Simulation summary

formula	symmetry	system	theory	result
MgYRh	P31m	substitutional Hf on the Y site, 1 in 9	r²SCAN+D3(BJ)-ATM+SOC	density of states within about 0.4 eV of the Fermi level 0.554 states/eV per atom
Nb2W2S3Se5	Pm	substitutional I on the Se site (site 1 of 5), 1 in 10	rVV10	density of states within about 0.4 eV of the Fermi level 0.412 states/eV per atom
ordered YGa0.75Al0.25	Pmm2	neutral antisite Al on the Y sublattice (next to 2 Al and 5 Ga), 32-atom cell	PBEsol	density of states within about 0.4 eV of the Fermi level 0.804 states/eV per atom
CaLa2Bi9	P4/mmm	-	r²SCAN+D3(BJ)	density of states within about 0.4 eV of the Fermi level 0.539 states/eV per atom
D022 NbAl3	I4/mmm	Fe substituting for Al (site 2 of 2), 1 in 27	SCAN+rVV10	density of states within about 0.4 eV of the Fermi level 0.234 states/eV per atom; spin polarisation near the Fermi level -14.65 %; net spin moment of the cell 4.482 μB; largest spin moment on one atom 2.986 μB
Ta6NbN7	Pm	substitutional W on the Ta site (site 2 of 3), 1 in 12	HSEsol	density of states within about 0.4 eV of the Fermi level 0.074 states/eV per atom
L12 TiAl3	Pm-3m	V substituting for Ti, 1 in 8	PBEsol	density of states within about 0.4 eV of the Fermi level 0.600 states/eV per atom
Hf4ZrTiN6	P-1	substitutional Cl on the N site (next to 6 Hf), 1 in 12	GAM	density of states within about 0.4 eV of the Fermi level 0.352 states/eV per atom
tetragonal YC2	I4/mmm	Hf substituting for Y, 1 in 8	r²SCAN+SOC	density of states within about 0.4 eV of the Fermi level 0.246 states/eV per atom
ScHfIrRh	F-43m	substitutional Ag on the Rh site, 1 in 8	HSEsol	density of states within about 0.4 eV of the Fermi level 0.464 states/eV per atom
LaZrAs	P4/nmm	neutral Zr vacancy, 24-atom cell	PBEsol	density of states within about 0.4 eV of the Fermi level 0.998 states/eV per atom
NiPdPt2Bi4	P2/m	-	WC	density of states within about 0.4 eV of the Fermi level 0.529 states/eV per atom